We ran transition-state theory on ωB97M-V//r2SCAN+rVV10 on the reaction O-[C3H7Cl2Si]* + Hf(NMe2)4 → O-Hf(NMe2)3* + [C3H7Cl2Si]NMe2* (Hf(NMe2)4 = tetrakis(dimethylamido)hafnium) at a full inhibitor layer of trichloro(propyl)silane (bound by Si(nPr)Cl3 + H* → SiC3H7Cl2* + HCl; 2.5 per nm²), less one molecule per cell, on a-HfO$_2$ slab with 6.7 surface OH per nm² (A = 1.19 nm², P = 10 Pa) (remark: not checked against measurements; a higher saddle may lie on the way; an unconfirmed saddle; one patch of a glass that a learned potential made; with estimated vibrations) and found that its log10(k/s⁻¹) from the adsorbed state at 250 °C is 3.9.

We ran transition-state theory on rev-vdW-DF2//r2SCAN+rVV10 on the reaction O-[C3H9Si]* + HfCp(OMe)3 → O-Hf(C5H5)(OMe)2* + [C3H9Si]OMe (HfCp(OMe)3 = (cyclopentadienyl)trimethoxohafnium) at a full inhibitor layer of (dimethylamino)trimethylsilane (bound by SiMe3(NMe2) + H* → SiC3H9* + C2H7N; 2.8 per nm²), less one molecule per cell, on a-SiO$_2$ slab with 4.1 surface OH per nm² (A = 1.45 nm², P = 10 Pa) (remark: not checked against measurements; an unconfirmed saddle; one patch of a glass that a learned potential made; the slab has a lower form; with estimated vibrations) and found that its log10(k/s⁻¹) from the adsorbed state at 250 °C is -8.6.

When the reaction [C5H7O2]* + Hf(MeCp)2Me(OMe) → Me* + [C5H7O2]Hf(MeCp)2(OMe) (Hf(MeCp)2Me(OMe) = methoxo(methyl)bis(methylcyclopentadienyl)hafnium) at a full inhibitor layer of acetylacetone (enol) (bound by Hacac + NH2* → C5H7O2* + NH3; 3.4 per nm²), less one molecule per cell, on amorphous Si$_3$N$_4$ with surface densities of 4.3 NH$_2$ and 4.3 NH per nm² (A = 1.16 nm², P = 10 Pa) is calculated with transition-state theory on rev-vdW-DF2//r2SCAN+rVV10 (remark: not checked against measurements; a higher saddle may lie on the way; an unconfirmed saddle; its edge-sharing tetrahedra may be unusually reactive; one patch of a glass that a learned potential made; the slab has a lower form; with estimated vibrations), the log10(k/s⁻¹) from the adsorbed state at 250 °C is -22.9.

We ran transition-state theory on rev-vdW-DF2//r2SCAN+rVV10 on the reaction [C6H15O3Si]* + Ru(EtCp)2 → EtCp* + [C6H15O3Si]Ru(EtCp)* (Ru(EtCp)2 = bis(ethylcyclopentadienyl)ruthenium) at a full inhibitor layer of trimethoxy(propyl)silane (bound by Si(nPr)(OMe)3 → SiC6H15O3* + ½ H2; 1.9 per nm²) on Ru (0001), bare (A = 1.57 nm², P = 10 Pa) (remark: not checked against measurements; a higher saddle may lie on the way; with estimated vibrations) and found that its log10(k/s⁻¹) from the adsorbed state at 250 °C is -23.0.

When the reaction Mo(CO)6 → Mo(CO)5* + CO at a full inhibitor layer of butylphosphonic acid (bound by BuPO3H2 + OH* → PC4H10O3* + H2O; 5.4 per nm²), less one molecule per cell, on a-Al$_2$O$_3$ slab with 7.2 surface OH per nm² (A = 1.11 nm², P = 10 Pa) is calculated with transition-state theory on HSE06-D3(BJ)//r2SCAN+rVV10 (remark: not checked against measurements; from a constrained structure, not a true saddle; one patch of a glass that a learned potential made; the reference layer relaxed to a lower form; the slab has a lower form; with estimated vibrations), the log10(k/s⁻¹) from the adsorbed state at 250 °C is -38.8.